{"formula": "BN", "sg": "F-43m", "case": "N on B's site, net spin 1 μB at charge -1 and 0 μB at charge -2, in a metastable form at charge -1", "xc": "r²SCAN", "remark": "this method missed its lab check", "(-/2-) CTL above the VBM [eV]": 4.19, "(-/2-) CTL below the CBM [eV]": 0.80}
{"formula": "zinc blende ZnS", "sg": "F4̄3m", "case": "P_S center, total magnetization (μB): 1 for q = +2, 0 for q = +1", "xc": "DD-r²SCAN", "remark": "one charge is never the lowest (negative U)", "(2+/+) CTL above the VBM [eV]": 0.27, "(2+/+) CTL below the CBM [eV]": 3.66}
{"formula": "C", "sg": "Fd-3m", "case": "Mg on C's site next to S on C's site, in its lowest form at each charge", "xc": "DD-r²SCAN", "remark": "the spin is unsure", "(2+/+) CTL above the VBM [eV]": 0.46, "pressure dependence of the (+2/+1) level above EV, d(ET − EV)/dP [meV/GPa]": -8, "∂(E_CBM − ε(+2/+1))/∂P [meV/GPa]": 13}
{"formula": "HfSiO4", "sg": "I41/amd", "case": "Nb on Si's site", "xc": "G₀W₀@r²SCAN + r²SCAN relaxation energies", "remark": "less sure for a partly filled d or f shell; the host's gap may be too narrow; not converged with the cell's size; not checked against measurements", "(+/0) CTL above the VBM [eV]": 5.26}
{"formula": "cadmium telluride (CdTe)", "case": "Ir_Cd center", "xc": "DD-RSH-CAM", "remark": "spin-orbit coupling matters here, and is left out; less sure for a partly filled d or f shell", "(0/-) CTL above the VBM [eV]": 1.68, "(0/-) CTL below the CBM [eV]": 0.28}
{"formula": "single interstitial Ir atom in a-Nb₂O₅", "case": "average of the lowest-energy sites of the cells", "xc": "r²SCAN", "remark": "not checked against measurements; a learned potential made the glass", "(3+/+) CTL above the VBM [eV]": 2.01}
{"formula": "rhombohedral yttrium oxyfluoride", "case": "Co_Y center", "xc": "HSE06", "remark": "less sure for a partly filled d or f shell; a charge may not be stable; the carriers may be the host's own; the host's gap may be too narrow; this method missed its lab check", "(2-/3-) CTL above the VBM [eV]": 6.41, "(2-/3-) CTL below the CBM [eV]": 0.23}
{"formula": "cubic ceria", "case": "Sc_Ce center, total magnetization (μB): 1 for q = 0, 0 for q = -1", "xc": "HSE06", "remark": "the host itself traps this carrier about as well", "(0/-) CTL above the VBM [eV]": 0.80, "(0/-) CTL below the CBM [eV]": 2.83}
{"formula": "gallium nitride (GaN)", "case": "Be_Ga-Mg_Ga complex, total magnetization (μB): 1 for q = -1, 0 for q = -2", "xc": "r²SCAN", "remark": "the pair isn't bound at some charges; this method missed its lab check", "(-/2-) CTL above the VBM [eV]": 0.55, "(-/2-) CTL below the CBM [eV]": 1.82}
{"formula": "4H-silicon carbide", "case": "B_C-V_C complex, both on k sites of C, spin moment 0 μB in charge state +1 and 1 μB in charge state 0", "xc": "HISS", "remark": "this method missed its lab check", "(+/0) CTL above the VBM [eV]": 2.31, "(+/0) CTL below the CBM [eV]": 1.37}
{"formula": "Al₇BN₈", "sg": "Cm", "case": "Moᵢ center, alloy with ordered site occupancies", "xc": "r²SCAN with HSE06 band edges", "remark": "a lower state may be missing; less sure for a partly filled d or f shell; the host's gap may be too narrow", "(2+/+) CTL above the VBM [eV]": 1.72, "(2+/+) CTL below the CBM [eV]": 3.37, "(+/0) CTL above the VBM [eV]": 2.41, "(+/0) CTL below the CBM [eV]": 2.67, "(0/-) CTL above the VBM [eV]": 4.20, "(0/-) CTL below the CBM [eV]": 0.89}
{"formula": "magnesium aluminate spinel", "sg": "Fd3̄m", "case": "Znᵢ center", "xc": "r²SCAN with HSE06 band edges", "remark": "a lower state may be missing; the host's gap may be too narrow", "(2+/0) CTL above the VBM [eV]": 6.09, "(2+/0) CTL below the CBM [eV]": 1.09}
{"formula": "InAl₇N₈", "sg": "Cm", "case": "Mnᵢ center, alloy with ordered site occupancies", "xc": "r²SCAN with HSE06 band edges", "remark": "a lower state may be missing; less sure for a partly filled d or f shell; the host's gap may be too narrow", "(2+/0) CTL above the VBM [eV]": 3.39, "(2+/0) CTL below the CBM [eV]": 1.14}
{"formula": "β-gallium oxide", "sg": "C2/m", "case": "Al_Ga-V_O complex, 3 Ga around the O site (mean 1.91 Å) and 6 O around the Ga site (mean 2.00 Å), M = 1 μ_B for charge +1, 0 μ_B for charge 0, charge 0 in its metastable form", "xc": "HSE06", "remark": "one charge is never the lowest (negative U); the pair isn't bound at some charges", "(+/0) CTL above the VBM [eV]": 2.79, "(+/0) CTL below the CBM [eV]": 1.41}
{"formula": "adsorbed Pt atom (Pt_ad) on free-standing monolayer 1T-HfSe₂", "xc": "HSE06", "remark": "depends on the cell's size; such values missed their lab check", "(-/2-) CTL above the VBM [eV]": 1.72, "(-/2-) CTL below the CBM [eV]": -0.36, "absolute (-1/-2) transition level (vacuum level = 0) [eV]": -4.42}
{"formula": "silicon (Si)", "case": "In_Si-Pt_Si complex, total magnetization (μB): 1 for q = 0, 0 for q = -1", "xc": "HSE06", "(0/-) CTL above the VBM [eV]": 0.69, "(0/-) CTL below the CBM [eV]": 0.45}
{"formula": "rhombohedral antimony telluride", "case": "Li_Sb center", "xc": "DD-RSH-CAM + a hydrogenic model with r²SCAN's band mass", "remark": "an unsure finite-size correction; spin-orbit coupling matters here, and is left out; this method missed its lab check", "(0/-) CTL above the VBM [eV]": 0.00, "(0/-) CTL below the CBM [eV]": 0.28, "(-/2-) CTL above the VBM [eV]": 0.00, "(-/2-) CTL below the CBM [eV]": 0.28}
{"formula": "HZO (HfZrO₄)", "sg": "Cmmm", "case": "Ce_Zr center", "xc": "DD-RSH-CAM", "remark": "not converged with the cell's size; less sure for a partly filled d or f shell; the carriers may be the host's own; a charge may not be stable; not checked against measurements", "(+/0) CTL above the VBM [eV]": 0.97, "(+/0) CTL below the CBM [eV]": 5.55}
{"formula": "MgZnSe₂", "sg": "P4̄m2", "case": "Re_Zn center, alloy with ordered site occupancies", "xc": "HSE06", "remark": "spin-orbit coupling matters here, and is left out; less sure for a partly filled d or f shell; a charge may not be stable; the host's gap may be too narrow", "(3+/2+) CTL above the VBM [eV]": 0.16, "(3+/2+) CTL below the CBM [eV]": 2.78}
{"formula": "silicon carbodiimide nitride (Si₂CN₄)", "sg": "Aea2", "case": "Ta_C center", "xc": "G₀W₀@r²SCAN + r²SCAN relaxation energies", "remark": "spin-orbit coupling matters here, and is left out; less sure for a partly filled d or f shell; the host's gap may be too narrow; not converged with the cell's size; not checked against measurements", "(2+/+) CTL above the VBM [eV]": 0.95}
{"formula": "YAl₃N₄", "sg": "Cm", "case": "Ce_Al center, chemically ordered alloy, 2a site, 4 N neighbors, mean bond length 1.96 Å", "xc": "HSE06", "remark": "less sure for a partly filled d or f shell; the host's gap may be too narrow; not checked against measurements", "(+/0) CTL above the VBM [eV]": 1.59, "(+/0) CTL below the CBM [eV]": 2.14}
{"formula": "zinc blende SiGe", "sg": "F4̄3m", "case": "Ga_Si-V_Ge complex, ordered alloy, total magnetic moment 0 μB for q = +1 and 1 μB for q = 0", "xc": "DD-r²SCAN", "remark": "the same atoms are lower as another defect", "(+/0) CTL above the VBM [eV]": 0.06, "(+/0) CTL below the CBM [eV]": 1.03}
{"formula": "baddeleyite-type hafnium oxide", "case": "Ta_Hf-Nᵢ complex, ground-state structure at each charge state q", "xc": "HSE06", "remark": "the pair may not be bound; not checked against measurements", "(3+/2+) CTL above the VBM [eV]": 1.82, "pressure dependence of the (+3/+2) level above EV, d(ET − EV)/dP [meV/GPa]": -20, "∂(E_CBM − ε(+3/+2))/∂P [meV/GPa]": 20}
{"formula": "Ta_Hf paired with an adjacent V_S in unsupported monolayer 1T-HfS₂", "xc": "dielectric-dependent range-separated hybrid r²SCAN", "remark": "such values missed their lab check", "(2+/+) CTL above the VBM [eV]": 1.66, "(2+/+) CTL below the CBM [eV]": 1.40, "absolute (+2/+1) transition level (vacuum level = 0) [eV]": -5.84, "(+/0) CTL above the VBM [eV]": 2.14, "(+/0) CTL below the CBM [eV]": 0.91, "absolute (+1/0) transition level (vacuum level = 0) [eV]": -5.35}
{"formula": "WO3", "sg": "P21/c", "case": "interstitial Mn", "xc": "HSE06", "remark": "a lower state may be missing; a less sure level; may be too deep; less sure for a partly filled d or f shell; the host's gap is unsure; this method missed its lab check", "(2+/+) CTL above the VBM [eV]": 3.13, "(2+/+) CTL below the CBM [eV]": 0.03}
{"formula": "α-Al2O3", "sg": "R-3c", "case": "C on Al's site next to a vacancy of Al, in its lowest form at each charge", "xc": "HSEsol", "remark": "not checked against measurements", "(-/2-) CTL above the VBM [eV]": 1.64, "pressure dependence of the (-1/-2) level above EV, d(ET − EV)/dP [meV/GPa]": 4, "∂(E_CBM − ε(-1/-2))/∂P [meV/GPa]": 46}
{"formula": "an extra Ti atom in amorphous LaAlO3", "case": "mean over cells' lowest sites", "xc": "r²SCAN", "remark": "not checked against measurements; a learned potential made the glass", "(4+/3+) CTL above the VBM [eV]": 2.52, "(3+/2+) CTL above the VBM [eV]": 3.28}
{"formula": "single interstitial Ti atom in a-AlN", "case": "average of the lowest-energy sites of the cells", "xc": "PBEsol on r²SCAN geometries", "remark": "not checked against measurements; a learned potential made the glass; this method may prefer other sites; an electronic state is unsure", "(+/0) CTL above the VBM [eV]": 1.84}
{"formula": "beta-silicon nitride", "case": "C_N-V_N complex, at N sites with 3 Si neighbors (average 1.73 Å) and 3 Si neighbors (average 1.74 Å), spin moment 1 μB in the +1 charge state and 0 μB in the 0 charge state, with the +1 charge state in a metastable structure", "xc": "DD-r²SCAN", "remark": "one charge is never the lowest (negative U)", "(+/0) CTL above the VBM [eV]": 1.60, "(+/0) CTL below the CBM [eV]": 5.35}
{"formula": "rhombohedral barium titanate", "sg": "R3m", "case": "Au_Ti center", "xc": "r²SCAN with HSE06 band edges", "remark": "spin-orbit coupling matters here, and is left out; less sure for a partly filled d or f shell; the host's gap is unsure", "(-/2-) CTL above the VBM [eV]": 2.33, "(-/2-) CTL below the CBM [eV]": 1.63, "(2-/3-) CTL above the VBM [eV]": 2.85, "(2-/3-) CTL below the CBM [eV]": 1.11}
{"formula": "an extra Ni atom in amorphous La2Si2O7", "case": "mean over cells' lowest sites", "xc": "HSE06 on r²SCAN geometries", "remark": "not checked against measurements; a learned potential made the glass", "(3+/2+) CTL above the VBM [eV]": 0.83, "(2+/+) CTL above the VBM [eV]": 2.86, "(+/0) CTL above the VBM [eV]": 4.37, "(0/-) CTL above the VBM [eV]": 4.69}
{"formula": "Ge4SeS3", "sg": "P-1", "case": "O on S's site, an ordered alloy, on the 2i site with 3 Ge neighbours at a mean 2.43 Å", "xc": "DD-RSH-CAM", "remark": "a charge may not be stable", "(0/2-) CTL above the VBM [eV]": 1.48, "(0/2-) CTL below the CBM [eV]": 0.09}